Calculated properties

[PBE] trigonal Ga5AlN6 (gallium aluminum nitride) (No. 157), +1.5% biaxial strain in the (0001) plane, other dimensions held: lowest optical phonon at the zone centre (negative if imaginary) = 145.2 cm⁻¹, mean electronic relative permittivity = 5.857, long-wavelength refractive index (mean over directions) = 2.420